## Y2PBr2 in P-3m1
DFT-PBEsol results
ρph(300 K) along the most conductive axis: 18.60 micro-ohm cm
resistivity anisotropy ρ_max/ρ_min: 73.18
phonon-limited electrical resistivity at 77 K from the Ziman formula: 4.18 micro-ohm cm
phonon-limited temperature coefficient of resistivity α (300 K): 0.37 % per K
electron momentum relaxation time at room temperature (Drude model): 15.9 fs
Drude plasma frequency ωp from PBEsol: 3.33 eV

## TmSF in P6_3/mmc
DFT (r2SCAN) results
cell volume per atom: 18.7 Å^3/atom

## LiCuI2 in I-42d
DFT-PBEsol results
calculated Eg^dir: 2.27 eV

## HgTaS2 in Pbcm, wavelength: 835, thickness: 10
DFT (r2SCAN) results
difference in %R between polarizations (λ = 835 nm): 65 points